Computed values

PBE gives Li2PtH4 [I4/mmm, tetragonal] a density of 5.298 g/cm3, a mean nearest-neighbor separation of 1.817 Å, an a-axis length of 4.798 Å, a cell length c of 5.801 Å and a mean nearest-neighbour (NN) distance of lithium for a coordination number of 8 of 2.232 Å. PBEsol gives In4AsP2Sb [I-42m, tetragonal] a density of 5.276 g/cm3, a mean nearest-neighbor separation of 2.611 Å, an a-axis length of 6.089 Å, a cell length c of 12.19 Å, a mean nearest-neighbour (NN) distance of phosphorus for a coordination number of 4 of 2.582 Å and a mean nearest-neighbour (NN) distance of arsenic for a coordination number of 4 of 2.624 Å.